First-principles data

crystal, symmetry, case, functional, remark, result, experiment
hexagonal CuS, -, "substitutional arsenic impurity at the sulfur site (4-fold site), dopant: As, 16.7%", r²SCAN, -, "near-Fermi-level density of states (DOS, window half-width ≈ 0.4 eV) 0.324 states/eV per atom", -
TiTaMo2Si8, "C222, orthorhombic", "neutral interstitial hydrogen atom, 24-site supercell", PBEsol, -, "near-Fermi-level density of states (DOS, window half-width ≈ 0.4 eV) 0.383 states/eV per atom", -
ScGe2InTe5, P3m1, "Sb substituting for Te (site 1 of 5), 5% Sb", rev-vdW-DF2, "doubtful: the average over energy may be far from the value at the Fermi level itself, and can even change the other way", "near-Fermi-level density of states (DOS, window half-width ≈ 0.4 eV) 0.364 states/eV per atom", -
MnPtSb, P42/mmc, -, LDA, -, "near-Fermi-level density of states (DOS, window half-width ≈ 0.4 eV) 0.542 states/eV per atom; spin polarization near the Fermi level -21.52 %; maximum atom-resolved spin moment 3.873 μ_B", "MnPtSb (half-Heusler, F-43m): ordered moment 4.02 μB (for Mn, spin moment only, XMCD sum rules)"